r2SCAN run on Li2SO4 (space group I-42m) finished: mass per unit volume = 2.28 g/cm^3, energy above the convex hull of competing phases = 8 meV/atom, energy of cohesion = 4.53 eV per atom; vs experiment: Li2SO4 (α, monoclinic, P21/c): density = 2.221 g/cm³ (293 K)
r2SCAN run on hexagonal W2CO2 (space group P-6m2, hexagonal) finished: mass per unit volume = 12.05 g/cm^3, energy above the convex hull of competing phases = 33 meV/atom, energy of cohesion = 7.15 eV per atom, total DOS at the Fermi energy = 0.08 per eV per atom
r2SCAN+D4 run on hexagonal hafnium disulphide (HfS2) (space group P6_3mc, hexagonal) finished: mass per unit volume = 5.83 g/cm^3, energy above the convex hull of competing phases = -88 meV/atom; vs experiment: HfS2 (P-3m1): density = 6.03 g/cm³
r2SCAN+rVV10 run on tetragonal indium antimonate (InSbO4) (space group I4_1md, tetragonal) finished: mass per unit volume = 6.83 g/cm^3, energy above the convex hull of competing phases = 40 meV/atom, energy of cohesion = 4.56 eV per atom; vs experiment: InSbO4 (tetragonal, P42/mnm): density = 6.89 g/cm³ (calculated from lattice parameters)
r2SCAN+rVV10 run on triclinic Pb3Mg4TiO12 (space group P1, triclinic) finished: mass per unit volume = 6.94 g/cm^3, energy above the convex hull of competing phases = 24 meV/atom
r2SCAN run on cubic FeCo2Ni (space group Fm-3m, cubic) finished: mass per unit volume = 8.70 g/cm^3, energy above the convex hull of competing phases = 99 meV/atom, energy of cohesion = 4.72 eV per atom, total DOS at the Fermi energy = 0.68 per eV per atom
r2SCAN+rVV10 run on AcNiSi (space group P4/nmm) finished: mass per unit volume = 7.98 g/cm^3, energy of cohesion = 5.14 eV per atom, total DOS at the Fermi energy = 0.59 per eV per atom
r2SCAN run on rhombohedral NaSb(BO3)2 (space group R-3, rhombohedral) finished: mass per unit volume = 4.09 g/cm^3, energy above the convex hull of competing phases = -35 meV/atom, energy of cohesion = 5.48 eV per atom
r2SCAN run on triclinic Lu2HgS4 (space group P-1, triclinic) finished: mass per unit volume = 6.28 g/cm^3, energy above the convex hull of competing phases = 32 meV/atom, energy of cohesion = 4.69 eV per atom
r2SCAN run on orthorhombic SmNiGe (space group Pnma, orthorhombic) finished: mass per unit volume = 8.45 g/cm^3, total DOS at the Fermi energy = 0.718 per eV per atom
r2SCAN run on orthorhombic RbNa2BaH5 (space group Amm2, orthorhombic) finished: mass per unit volume = 2.81 g/cm^3, energy of cohesion = 2.21 eV per atom
r2SCAN+rVV10 run on triclinic Ba3Ag4S5 (space group P-1, triclinic) finished: mass per unit volume = 5.42 g/cm^3, energy above the convex hull of competing phases = 25 meV/atom, energy of cohesion = 4.16 eV per atom